First-principles data

Mo₃Co₂Be₁₈ [Fd3̄m, #227]
functional: r²SCAN
density: 4.37 g cm⁻³
cohesive energy: 4.18 eV/atom
DOS(EF): 0.534 per eV per atom

K₂LiScBr₆ [Fm3̄m, #225]
functional: r2SCAN+rVV10
magnetic moment: 0.0 μB per atom

Ce₂U₅O₁₃ [R3̄m, #166]
functional: HSE
bandgap calculated with the HSE06 hybrid functional: 2.22 eV

NiGeF₆ [R3̄, #148]
functional: r2SCAN+U
volume per atom: 12 A^3/atom

LiCaC₂N [Cm, #8]
functional: r²SCAN
volume per atom: 12 A^3/atom

RbAl₂F₇ [P4/mmm, #123]
functional: HSE
theoretical bandgap energy: 9.6 eV

Mg₃Rh [Cmcm, #63]
functional: r²SCAN
density: 3.95 g cm⁻³
decomposition energy (negative if stable): 33 meV per atom
cohesive energy: 2.95 eV/atom
DOS(EF): 0.32 per eV per atom

BaLaScTcO₆ [R3, #146]
functional: r²SCAN
density: 6.41 g cm⁻³
decomposition energy (negative if stable): 23 meV per atom
cohesive energy: 6.43 eV/atom